Within DFT-PBEsol, Sn3SiGe4 (space group P-43m) is found to have a longitudinal wave velocity of the polycrystalline aggregate of 4.486 km/s, a transverse acoustic velocity vT in polycrystalline form of 2.598 km/s and an elastic-constant Debye temperature TD of 287.8 K.
In the lab, MgO (Fm-3m) shows a longitudinal speed of sound of 9.71 km/s (rock salt, polycrystal), a transverse speed of sound of 6.049 km/s (rock salt, 300 K, Hill average from single-crystal constants, ultrasonic pulse) and a Debye temperature of 950 K (from elastic constants, approximate value). Within CHGNet 0.3.0 (machine-learned potential), MgO (space group Fm-3m) is found to have a longitudinal wave velocity of the polycrystalline aggregate of 8.161 km/s, a transverse acoustic velocity vT in polycrystalline form of 4.748 km/s and an elastic-constant Debye temperature TD of 736.9 K.
Ga4B2Sb5P (space group #1) was studied in PET-MAD-S 1.6 (machine-learned potential), where its longitudinal wave velocity of the polycrystalline aggregate equals 4.781 km/s, its transverse acoustic velocity vT in polycrystalline form equals 2.872 km/s and its elastic-constant Debye temperature TD equals 331.9 K.
PtCrSb2 (space group #164) was studied in DFT-PBEsol, where its longitudinal wave velocity of the polycrystalline aggregate equals 3.887 km/s, its transverse acoustic velocity vT in polycrystalline form equals 1.950 km/s and its elastic-constant Debye temperature TD equals 239.6 K.
rock-salt YP (space group Fm-3m) was studied in DFT-PBE, where its longitudinal wave velocity of the polycrystalline aggregate equals 6.125 km/s, its transverse acoustic velocity vT in polycrystalline form equals 3.670 km/s and its elastic-constant Debye temperature TD equals 426.6 K.
MgZnCd2O4 (space group #38) was studied in DFT-PBEsol, where its longitudinal wave velocity of the polycrystalline aggregate equals 5.074 km/s, its transverse acoustic velocity vT in polycrystalline form equals 2.051 km/s and its elastic-constant Debye temperature TD equals 283.0 K.
In experiments on InN (P63mc), the Debye temperature is 660 K (calorimetric, fit over narrow temperature range, heat capacity Debye fit). Within DFT-r2SCAN, cubic InN (remark: doubtful) is found to have a longitudinal wave velocity of the polycrystalline aggregate of 5.487 km/s, a transverse acoustic velocity vT in polycrystalline form of 2.696 km/s and an elastic-constant Debye temperature TD of 360.6 K.
Al2B4PN5 (space group #21) was studied in MACE-MPA-0 (machine-learned potential), where its longitudinal wave velocity of the polycrystalline aggregate equals 10.76 km/s, its transverse acoustic velocity vT in polycrystalline form equals 6.053 km/s and its elastic-constant Debye temperature TD equals 982.5 K.